Task: estimate the r2SCAN+U+rVV10 shifted to the HSE06 gap result for the cesium tin vanadium bromide CsSnVBr<sub>6</sub> [P312, no. 149].
Answer: refractive index at long wavelengths 2.16, electronic permittivity 4.65, refractive index at 589 nm 1.82, birefringence at long wavelengths 0.383, birefringence at 589 nm 0.208 and onset of direct absorption at 1 per μm 1.19 eV

Q: What does r2SCAN+U give for the zinc manganese oxide Zn<sub>3</sub>MnO<sub>4</sub> [I-42m, no. 121]?
A: The elastic constant (C11) is 166 GPa, the elastic constant (C12) is 130 GPa, the elastic constant (C13) is 130 GPa, the elastic constant (C33) is 164 GPa, the elastic constant (C44) is 56.9 GPa and the elastic constant (C66) is 57.3 GPa.

Task: estimate the DFT-r2SCAN result for La6Rh3Te [P21/m].
Answer: states at the Fermi level per eV per atom of its element (La 5d) 0.77, states at the Fermi level per eV per atom of its element (La 4f) 0.076, states at the Fermi level per eV per atom of its element (Rh 4d) 0.11, states at the Fermi level per eV per atom of its element (Te 5s) 0.013 and states at the Fermi level per eV per atom of its element (Te 5p) 0.071

Task: estimate the r2SCAN+rVV10 result for the zinc aluminum antimonide ZnAlSb<sub>2</sub> [I-42d, no. 122].
Answer: wavelength (dip in reflectance) 610 nm and reflectance (dip in reflectance) 10 %